{"formula": "intermetallic TaPd₃", "sg": "#59", "case": "(1 0 0) facet, 9.1 Å film", "xc": "r2SCAN meta-GGA", "average nearest-neighbour interatomic distance [Å]": 2.654, "distance between the top and bottom atomic planes of the slab [Å]": 6.944, "shortest interatomic distance [Å]": 2.578}
{"formula": "Ta6W5Al", "sg": "Immm", "case": "(001) surface, 13.6 Å film", "xc": "r2SCAN meta-GGA", "average nearest-neighbour interatomic distance [Å]": 2.741, "distance between the top and bottom atomic planes of the slab [Å]": 11.40, "shortest interatomic distance [Å]": 2.672}
{"formula": "Sr₂CN₂F₂", "sg": "#164", "case": "(10-11) facet, 9.6 Å film", "xc": "HSE06 hybrid DFT", "average nearest-neighbour interatomic distance [Å]": 1.930, "distance between the top and bottom atomic planes of the slab [Å]": 8.117, "shortest interatomic distance [Å]": 1.217}
{"formula": "NiAl2", "case": "(100) film, about 13 Å thick ({111} on the underlying cubic axes), with In for the outermost Al", "xc": "DFT (PBEsol)", "remark": "doubtful: the cells may differ in a second way, such as a distortion that only some of them made, so their differences needn't come from the stated change", "average nearest-neighbour interatomic distance [Å]": 2.520, "distance between the outermost atomic planes [Å]": 12.48, "distance from a substituted site to the nearest host atom in the film [Å]": 2.911}
{"formula": "strontium calcium copper phosphide (SrCaCu₂P₂)", "sg": "#164", "case": "(11-20) facet, 8.0 Å film", "xc": "r2SCAN meta-GGA", "average nearest-neighbour interatomic distance [Å]": 2.472, "distance between the top and bottom atomic planes of the slab [Å]": 6.282, "shortest interatomic distance [Å]": 2.217}
{"formula": "intermetallic Sc₅Ir₄Pd", "sg": "#123", "case": "(1 1 0) facet, 4.5 Å film", "xc": "r2SCAN meta-GGA", "average nearest-neighbour interatomic distance [Å]": 2.677, "distance between the top and bottom atomic planes of the slab [Å]": 2.369, "shortest interatomic distance [Å]": 2.635}
{"formula": "Pb4Se3Te", "sg": "Imm2", "case": "(100) surface, 9.3 Å film", "xc": "DFT (PBEsol)", "average nearest-neighbour interatomic distance [Å]": 2.953, "distance between the top and bottom atomic planes of the slab [Å]": 6.409, "shortest interatomic distance [Å]": 2.899}
{"formula": "RhAsTe", "sg": "P21/c", "case": "(010) surface, 12.3 Å film", "xc": "r2SCAN meta-GGA", "average nearest-neighbour interatomic distance [Å]": 2.479, "distance between the top and bottom atomic planes of the slab [Å]": 11.09, "shortest interatomic distance [Å]": 2.364}
{"formula": "SbTeBr", "sg": "#156", "case": "2D form, 1 layer", "xc": "r2SCAN+D3(BJ)", "average nearest-neighbour interatomic distance [Å]": 2.982, "distance between the outermost atomic planes [Å]": 3.516, "unit-cell parameter a [Å]": 4.187}
{"formula": "CoPd2Al3", "sg": "P4/mmm", "case": "(110) surface, 4.1 Å film", "xc": "DFT (PBEsol)", "average nearest-neighbour interatomic distance [Å]": 2.517, "distance between the top and bottom atomic planes of the slab [Å]": 2.087, "shortest interatomic distance [Å]": 2.437}
{"formula": "WCo5Pt6", "sg": "Cmmm", "case": "(010) surface, 11.3 Å film", "xc": "r2SCAN meta-GGA", "average nearest-neighbour interatomic distance [Å]": 2.641, "distance between the top and bottom atomic planes of the slab [Å]": 9.618, "shortest interatomic distance [Å]": 2.622}
{"formula": "Nb6CN2", "sg": "P-31m", "case": "(10-10) surface, 13.8 Å film", "xc": "r2SCAN meta-GGA", "average nearest-neighbour interatomic distance [Å]": 2.126, "distance between the top and bottom atomic planes of the slab [Å]": 12.31, "shortest interatomic distance [Å]": 2.000}
{"formula": "intermetallic Fe₃RhCo₂", "sg": "#123", "case": "(1 1 0) facet, 6.0 Å film", "xc": "DFT (PBEsol)", "average nearest-neighbour interatomic distance [Å]": 2.411, "distance between the top and bottom atomic planes of the slab [Å]": 4.087, "shortest interatomic distance [Å]": 2.342}
{"formula": "Pd4SiP", "sg": "I41/amd", "case": "(110) surface, 8.0 Å film", "xc": "r2SCAN meta-GGA", "average nearest-neighbour interatomic distance [Å]": 2.411, "distance between the top and bottom atomic planes of the slab [Å]": 6.103, "shortest interatomic distance [Å]": 2.352}
{"formula": "In₃Ga₃Se₄Te₂", "sg": "#8", "case": "2D form, 2 layers", "xc": "r2SCAN+D3(BJ)", "average nearest-neighbour interatomic distance [Å]": 2.563, "distance between the outermost atomic planes [Å]": 14.17, "avg. interlayer spacing [Å]": 8.566}
{"formula": "intermetallic MgHfNiCu", "sg": "#216", "case": "(1 1 0) facet, 4.4 Å film", "xc": "r2SCAN meta-GGA", "average nearest-neighbour interatomic distance [Å]": 2.503, "distance between the top and bottom atomic planes of the slab [Å]": 2.724, "shortest interatomic distance [Å]": 2.454}